DFT results

Compound & Symmetry & Method & Shear modulus [GPa] & Young's modulus of elasticity [GPa] & measured \\
\hline
NaAlAs$_{4}$ & Pnma & r2SCAN+rVV10 & 23 & 58 & - \\
boron trioxide-I & - & r²SCAN & 50 & 114 & B2O3 (amorphous): shear modulus = 6.4 GPa (solid-like (unrelaxed) modulus of the glass), Young's modulus = 17.4 GPa (293 K) \\
Cs2Se2S & Pmc21 & r²SCAN & 4 & 11 & - \\
Na2ScInS4 & R-3m & r²SCAN & 36 & 88 & - \\
K$_{2}$Sn$_{2}$S$_{3}$ & I2$_{1}$3 & r2SCAN+rVV10 & 4 & 11 & - \\
Zn4SeS3 & I-42m & r²SCAN & 34 & 89 & - \\
DyYNi$_{3}$P$_{3}$O & P4/nmm & r²SCAN & 64 & 166 & - \\
Mg2SiO4 & I-42d & r²SCAN & 40 & 99 & Mg2SiO4 (forsterite, Pnma): Young's modulus = 201.39 GPa; Mg2SiO4 (gamma): shear modulus = 119 GPa \\
BaCaAu4 & P6/mmm & r²SCAN & 18 & 49 & - \\
Si$_{18}$BC$_{16}$N & Pm & r²SCAN & 195 & 453 & - \\
Mg$_{2}$Hg$_{2}$Te$_{3}$I$_{2}$ & P$\bar{4}$m2 & r2SCAN+rVV10 & 9 & 25 & - \\
Te$_{4}$Se & P3$_{1}$21 & r2SCAN+rVV10 & 15 & 37 & - \\
CoNi$_{2}$Ga$_{2}$Ge & Ama2 & r²SCAN & 91 & 229 & - \\
K2MnV2O7 & C2/c & r2SCAN+rVV10 & 27 & 68 & - \\
Li$_{4}$Ta$_{2}$O$_{7}$ & P$\bar{1}$ & r²SCAN & 52 & 132 & - \\
V2SiAs & P-6m2 & r²SCAN & 72 & 178 & - \\
Rb2Si2O5 & P21/c & r²SCAN & 19 & 50 & Rb2Si2O5 (amorphous): shear modulus = 13.9 GPa \\
Na$_{4}$CdP$_{2}$ & Cc & r²SCAN & 23 & 58 & - \\
Li$_{4}$Ir & I4/m & PBEsol & 13 & 36 & - \\
barium tungstate (BaWO$_{4}$) & I4$_{1}$/amd & r²SCAN & 14 & 38 & - \\
Zr$_{3}$B$_{4}$N & P$\bar{6}$m2 & r²SCAN & 205 & 482 & - \\
Cu$_{3}$Ga$_{2}$RhO$_{6}$ & P6$_{3}$/mcm & r2SCAN+U & 58 & 155 & - \\
Ti3TcO & P4/nmm & PBEsol & 85 & 221 & - \\
Th$_{3}$Ni$_{4}$In$_{13}$ & Pm$\bar{3}$n & r²SCAN & 33 & 88 & - \\